First-principles data

## Hf₀.₅₃Ti₀.₁₉Ta₀.₁₈Zr₀.₁O₂.₀₉ glass
r2SCAN+rVV10 results
remark: a learned potential made the glass
isochoric specific heat capacity from harmonic phonons at 100 K: 0.132 J/(g K)
isochoric specific heat capacity from harmonic phonons at 150 K: 0.198 J/(g K)
isochoric specific heat capacity from harmonic phonons at 200 K: 0.251 J/(g K)
isochoric specific heat capacity from harmonic phonons at 250 K: 0.291 J/(g K)
isochoric specific heat capacity from harmonic phonons at 300 K: 0.320 J/(g K)
isochoric specific heat capacity from harmonic phonons at 400 K: 0.359 J/(g K)

## Ti₀.₉Bi₀.₁O₁.₉₅ glass
r2SCAN+rVV10 results
remark: a learned potential made the glass; this method failed its lab check; its conductivities tend to be low
κAF at 600 K: 1.31 W/mK